Compound  Symmetry  Case  Functional  CQ(⁶⁷Zn) [MHz]  Atomic spin population (Voronoi partitioning) [electrons]
InGaZnO4 (indium gallium zinc oxide)  No. 10  nitrogen–vacancy complex (N_O–V_In), Ga and Zn ordered in rows, charge +1, spin 1/2, on the In site with 6 O at a mean 2.19 Å and the O site with 1 Ga and 3 In at a mean 2.15 Å, about C1 symmetry, nucleus: Zn with 4 O at 1.93 to 2.16 Å, 3.84 Å from the atom with the most spin  PBEsol on HSE06 geometries  29.4  0.005
B4 zinc monoxide  -  aluminum–copper complex (Al_Zn–Cu_Zn), charge +1, spin 1/2, about Cs symmetry, nucleus: Zn with 4 O at 1.97 to 1.99 Å, 3.18 Å from the atom with the most spin, mean of 2 alike  DD-PBE0 on HSE06 geometries  -3.04  0.001